Calculated properties

* dissociation step *CCHCHCC → *CCHCHC + *C on the (211) facet of Ir: r²SCAN+rVV10//rev-vdW-DF2 (remark: not checked against measurements) reaction energy (each species adsorbed separately) -0.12 eV
* monoclinic ZrO2 (space group P21/c), Ge on Zr's site, charge +1, spin 1/2, about C1 symmetry, nucleus: Zr with 7 O at 2.03 to 2.22 Å, 2.21 Å from the atom with the most spin: r²SCAN on HSE06 geometries (remark: the isotropic part lacks core polarization; in a test radical the isotropic part was over 25% off the all-electron value) axial ⁹¹Zr hyperfine coupling b (A∥ = a + 2b) -0.59 MHz
* silanol-terminated (101) alpha-cristobalite SiO$_{2}$ with 4.9 Q³ Si-OH sites per nm², ordered monolayer of the silanetriol C11H24O3Si (O-H* + R-Si(OH)3 → O-Si(OH)2R* + H2O, R = undec-10-enyl), molecular coverage 4.9 nm⁻², 2 per periodic cell: r²SCAN+rVV10 on rev-vdW-DF2 geometries (remark: this kind of calculation missed its lab check; such changes were mostly too negative; the silanes aren't cross-linked) change in work function on coating (the step in the vacuum level, with no band bending) 0.32 eV
* peracetic acid oxidation of the Si-H bond of SiHF$_{2}$-H in water, stepwise oxidation mechanism, 3 additional explicit waters, etchant concentration 1 mol/L: PBE0-D3(BJ)/SMD//B3LYP-D4 (remark: this method missed its lab check) Gibbs energy barrier at 25 °C (largest rise from the reactants or any minimum reached first) 58.8 kJ/mol, log10 of the Eyring rate per bond in s⁻¹ (25 °C, 1 mol/L of etchant) 2.5
* amorphous indium gallium zinc oxide with an atomic ratio of In:Ga:Zn = 1:1:4, Ga atom (bonded to 4 O; 3.44 Å from the defect) at an O vacancy holding one H (charge +1; as H on metal; the missing O was bonded to 2 Ga and 1 Zn; nearest metals Zn at 1.9 Å, Ga at 1.9 Å, Ga at 1.9 Å, Ga at 3.2 Å and Ga at 3.4 Å): LAK on r²SCAN geometries (remark: such values missed their lab check; a learned potential made the glass) quadrupole coupling C_Q of ⁷¹Ga 30.1 MHz
* Al(CH$_{3}$)Cl$_{2}$ on the Al-terminated (001) surface of θ-phase CuAl$_{2}$: RPBE//rev-vdW-DF2 (remark: the same calculation in rev-vdW-DF2 missed its lab check) adsorption energy (negative if bound) -0.94 eV, formation energy (against Al(s), CH4(g), HCl(g) and H2(g)) -2.36 eV
* InGaZnO4 (space group P2/m), N on O's site next to N on O's site, with its cations ordered, in its lowest form at each charge: HSE06 (remark: the spin is unsure; the supercell may bias an open shell's anisotropy; its two charges lie on unlike sites or axes; not checked against measurements) transition level above the valence band top at a hydrostatic volume change of -1.5% (+2/+1) 1.925 eV, transition level above the valence band top at -2% biaxial strain in the (001) plane (+2/+1) 1.953 eV, transition level above the valence band top at -1% strain under uniaxial stress along [100] (+2/+1) 2.081 eV, transition level above the valence band top at +1% strain under uniaxial stress along [100] (+2/+1) 2.053 eV
* loss of one O atom from adsorbed CH$_{2}$CO to the Ru(10$\bar{1}$5) surface, leaving CH$_{2}$C* and O*: harmonic transition-state theory on r²SCAN+rVV10//rev-vdW-DF2 (remark: the same calculation in rev-vdW-DF2 missed its lab check on barriers) log10 of the forward rate constant in s⁻¹ (200 °C) 8.5, log10 of the forward rate constant in s⁻¹ (300 °C) 9.3, log10 of the forward rate constant in s⁻¹ (400 °C) 9.9, log10 of the backward rate constant in s⁻¹ (300 °C, per site at unit coverages) -2.0, log10 of the reaction probability per collision from the gas (300 °C) 0.0
* CN on Al/Ni-terminated NiAl(110) with 10.7 preadsorbed O atoms/nm², A = 0.94 nm²: r²SCAN+rVV10//rev-vdW-DF2 (remark: the same calculation in rev-vdW-DF2 missed its lab check on clean surfaces; the surface itself rearranges) formation energy (against CH4(g), NH3(g) and H2(g)) 2.57 eV, change in adsorption energy from the clean surface (positive if weaker) 0.19 eV
* clean (110) facet of W, tetrakis(dimethylamido)hafnium adsorbed on a full inhibitor layer of butylphosphonic acid (bound by BuPO3H2 → PC4H10O3* + ½ H2; 5.4 per nm²), supercell area of 1.48 nm²: optB88-vdW//r²SCAN+rVV10 (remark: not checked against measurements) molecular adsorption energy (negative if bound) -0.97 eV
* amorphous MoO3 with 4.1 OH per nm² (a model of molybdenum's native oxide), reaction Ru(C6H6)(chd) → C12H13Ru* + H* (by C-H scission; Ru(C6H6)(chd) = (benzene)(1,3-cyclohexadiene)ruthenium), 1.46 nm² cell: optB88-vdW//r²SCAN+rVV10 (remark: r2SCAN+rVV10 missed its lab check on barriers; a lower path may exist; its electronic state is in doubt; one patch of a glass that a learned potential made) activation barrier (from the adsorbed state) 1.66 eV, transition-state energy (relative to the separated reactants) -0.26 eV
* formation of SiH$_{2}$(OOH)(GeH$_{3}$) and GeH$_{4}$ from H$_{2}$O$_{2}$ and SiH$_{2}$(GeH$_{3}$)$_{2}$ in aqueous solution, 1 M undissociated species in pure water, implicit solvent only: ωB97M-V/C-PCM//B3LYP-D4 (remark: checked against only a few measurements) Gibbs energy of reaction at 25 °C -46.9 kJ/mol
* the gas-phase dissociative ionization e⁻ + MoO2Br → MoO2⁺ + Br + 2 e⁻: r²SCAN-D4//ωB97X-D3(BJ) (remark: not checked against measurements) thermochemical threshold energy at 0 K 12.68 eV
* adsorbed PH$_{2}$ on β-phase Mo$_{2}$N(001) with a mixed Mo–N termination: optB88-vdW//rev-vdW-DF2 (remark: the same calculation in rev-vdW-DF2 missed its lab check; some starts fell apart, so it may be short-lived) formation energy (against PH3(g) and H2(g)) -1.68 eV
* In$_{4}$AsP$_{3}$ (space group P$\bar{4}$3m, cubic), Sb substitutional on P (Sb$_{\mathrm{P}}$), ordered structure, atoms exchanged with the bulk elements: HSE06 (remark: not checked against measurements) formation energy with Fermi level in mid gap 0.57 eV, most stable charge with Fermi level in mid gap 0.00 e, formation energy with Fermi level at valence band top (charge 0) 0.57 eV
* gaseous HfCpCl3⁺, doublet, cation of: trichloro(cyclopentadienyl)hafnium: ωB97X-D3(BJ) Hirshfeld charge on the Hf atom 0.63 e, Hirshfeld charge on the cyclopentadienyl ligand 0.67 e, least positive Hirshfeld charge on one Cl atom -0.11 e, most positive Hirshfeld charge on one Cl atom -0.08 e, Hirshfeld spin population on the Hf atom 0.06, Hirshfeld spin population on the cyclopentadienyl ligand 0.83
* amorphous indium-zinc oxide (2:1 In:Zn), O atom (neighbours Zn at 1.95 Å (which has 4 O), In at 2.15 Å (6 O), In at 2.22 Å (4 O), In at 2.23 Å (6 O); 3.39 Å from the defect) at an O vacancy (charge +1; the missing O was bonded to 4 In; nearest metals In at 2.0 Å, In at 2.3 Å, In at 2.4 Å, In at 2.8 Å and Zn at 3.7 Å): HSE06 on r²SCAN geometries (remark: not checked against measurements; a learned potential made the glass; the structure isn't a minimum in HSE06; it may ionize in a larger cell; this form is never the stable one in HSE06) isotropic ¹⁷O hyperfine coupling -31.7 MHz, principal ¹⁷O hyperfine value (smallest in size) -24.1 MHz, principal ¹⁷O hyperfine value (middle in size) -24.2 MHz, principal ¹⁷O hyperfine value (largest in size) -46.9 MHz
* β-Si$_{3}$N$_{4}$(0001) with 6.0 surface NH$_{2}$ and 6.0 surface NH species per square nanometre, reaction N-Hf(NH2)(NEtMe)2* + NH3 → N-Hf(NH2)2(NEtMe)* + HNEtMe (co-reactant's ligand exchange; following N-H* + Hf(NEtMe)4 → N-Hf(NEtMe)3* + HNEtMe and then N-Hf(NEtMe)3* + NH3 → N-Hf(NH2)(NEtMe)2* + HNEtMe; the grafted Hf is bonded to one NH and one NH2 of the surface), surface supercell of 1.50 nm²: transition-state theory on r²SCAN+rVV10 (remark: this method missed its lab check on barriers; the products lie above the transition state) log10 of the rate of crossing the barrier in s⁻¹ (from the gas at 1 Torr, per free site, 100 °C) -1.0, log10 of the rate of crossing the barrier in s⁻¹ (from the gas at 1 Torr, per free site, 200 °C) -0.4, log10 of the rate of crossing the barrier in s⁻¹ (from the gas at 1 Torr, per free site, 300 °C) 0.1, log10 of the rate of crossing the barrier in s⁻¹ (from the gas at 1 Torr, per free site, 400 °C) 0.4, log10 of the rate constant of crossing the barrier in s⁻¹ (from the adsorbed state, 100 °C) 2.4, log10 of the rate constant of crossing the barrier in s⁻¹ (from the adsorbed state, 200 °C) 4.6
* SrSn$_{3}$ (space group R$\bar{3}$m, rhombohedral), after r2SCAN structural relaxation: r²SCAN + spin-orbit coupling + Boltzmann transport with a constant relaxation time (remark: the same calculation in r2SCAN missed its lab check on Hall coefficients for a constant mean free path) ordinary weak-field Hall coefficient at 295 K (negative if electron-like) (field along a) 8.95 ×10⁻¹⁰ m³/C, ordinary weak-field Hall coefficient at 295 K (negative if electron-like) (field along c) 7.23 ×10⁻¹⁰ m³/C, ordinary weak-field Hall coefficient at 295 K (negative if electron-like) (averaged over directions) 8.38 ×10⁻¹⁰ m³/C
* the gas-phase ligand exchange MoF6 + TiCl4 → MoClF5 + TiCl3F: ωB97X-D3(BJ) transition-state entropy at 298 K and 1 bar (relative to the separated reactants, singlet path, step 2 of 2) -165.7 J/(mol K), zero-point contribution to the transition-state enthalpy (relative to the separated reactants, singlet path, step 2 of 2) 5.3 kJ/mol
* amorphous In-Ga-Zn oxide (In:Ga:Zn = 10:1:1), O atom (neighbours In at 2.03 Å (which has 6 O), In at 2.04 Å (6 O), In at 2.05 Å (6 O); 3.25 Å from the defect) at interstitial H (charge -1; as H on metal; nearest metals In at 1.8 Å, In at 2.1 Å, Ga at 2.9 Å, In at 3.6 Å and In at 3.7 Å): HSE06 ΔSCF on r²SCAN geometries (remark: not checked against measurements; a learned potential made the glass; usually not the lowest form at this charge; without the cell's charged background, about 0.2 eV higher per unit of positive charge) core-level O 1s binding-energy shift (relative to its element's mean in the defect-free film) -0.86 eV
* P42/nmc-phase HfO$_{2}$ with 75% Zr on the cation sublattice, dopants filling neighbouring cation planes one by one, the planes normal to the b axis of the polar phase, unstrained Zr$_{24}$Hf$_{8}$O$_{64}$ supercell: r²SCAN+rVV10 mean Born effective charge of Zr 5.42 e, mean Born effective charge of Hf 5.36 e, mean Born effective charge of O -2.70 e
* GaAs (space group F$\bar{4}$3m, cubic), ordered substitutional alloy with Si occupying 1/8 of the As sites, cell formula Ga$_{8}$As$_{7}$Si, SG F$\bar{4}$3m, charge 0, tensile axis [111], other σ$_{ij}$ = 0: r2SCAN distance between the Ga-As neighbours that the load stretches most (at 12.5% tensile strain) 2.706 Å, distance between the Ga-As neighbours that the load stretches most (at 15% tensile strain) 2.791 Å, distance between the Ga-As neighbours that the load stretches most (at 16.6% tensile strain) 2.856 Å, distance between the Ga-As neighbours that the load stretches most (at 17.5% tensile strain) 2.900 Å, distance between the Ga-As neighbours that the load stretches most (at 18.8% tensile strain) 2.968 Å, distance between the Ga-As neighbours that the load stretches most (at 20% tensile strain) 3.042 Å
* CHOH* dissociation into CH* and OH* on Rh(111): harmonic transition-state theory on r²SCAN+rVV10//rev-vdW-DF2 (remark: the same calculation in rev-vdW-DF2 missed its lab check on barriers; the slab's lower magnetic state isn't used) log10 of the forward rate constant in s⁻¹ (200 °C) 7.6, log10 of the forward rate constant in s⁻¹ (300 °C) 8.5, log10 of the forward rate constant in s⁻¹ (400 °C) 9.1, log10 of the backward rate constant in s⁻¹ (300 °C, per site at unit coverages) 0.9
* Al/Ir-terminated IrAl(110) surface with adsorbed Al(CH$_{3}$CH(CH$_{2}$)CH$_{3}$)2Cl: optB88-vdW//rev-vdW-DF2 (remark: the same calculation in rev-vdW-DF2 missed its lab check; an adsorbate has partly split) adsorption energy (negative if bound) -2.26 eV, formation energy (against Al(s), CH4(g), HCl(g) and H2(g)) 1.51 eV
* F at the asymmetric 52.2° grain boundary (3 -4 0)/(2 -11 10) (Σ75) in fcc Cu, lowest arrangement found, 2.09 solute atoms per nm²: RPBE (remark: not checked against measurements) segregation energy from its most stable site in bulk Cu (negative if bound) (mean per solute atom) -1.13 eV
* clean α-Al$_{2}$O$_{3}$(0001) surface, ordered monolayer of the thiol C12H10S (R-SH → RS* + H*, R = biphenyl-4-yl, H* on a surface anion): rev-vdW-DF2 (remark: not checked against measurements; a small difference, which magnifies errors) reaction energy per added molecule (on going from 2.56 to 3.41 per nm², negative if favourable) -2.2 eV, reaction energy per added molecule (on going from 3.41 to 5.11 per nm², negative if favourable) -1.7 eV
* hydrogen interstitial (H_i) in a-In-Ga-Zn-O with In:Ga:Zn = 2:1:3, charge state +1, hydroxyl group, O–In bonds 2.20 and 2.40 Å, O–Zn bond 2.26 Å, nearest H···O contact 1.64 Å: r2SCAN (remark: a learned potential made the glass; this method's wavenumbers just missed their lab check) harmonic O-H stretch wavenumber 2913 cm-1, O-H bond length 1.005 Å, Bader charge of H 0.61 e
* gas-phase fragmentation of the loose ion–neutral complex GaH$_{2}$(OH$_{2}$)⁻ to H⁻ + GaH(OH$_{2}$): ωB97M-V//ωB97X-D3(BJ) (remark: not checked against measurements) dissociation energy at 0 K 2.30 eV
* vacancy-compensated Al-doped Pca2₁ ZrO$_{2}$, Al on 6.25% of cation sites and vacancies on 1.56% of O sites, (001)-oriented film at -3% biaxial strain, single Zr$_{30}$Al$_{2}$O$_{63}$ special quasirandom structure: HSE06 on r²SCAN+rVV10 geometries (remark: not checked against measurements) theoretical band gap (counting any defect levels) 5.2 eV
* gaseous bis(diethylamino)silane (SiH2(NEt2)2), Si atom (bonded to 2 H and 2 N), one molecule in free space: r²SCAN+rVV10 bond length Si-H 1.49 Å, bond length Si-N 1.71 Å
* gaseous CF3CH2OH, name: 2,2,2-trifluoroethanol: binary-encounter-Bethe (BEB) theory on Hartree-Fock orbitals with an ωB97M-V threshold (remark: not checked against measurements) electron energy at the peak of the ionization cross section 112 eV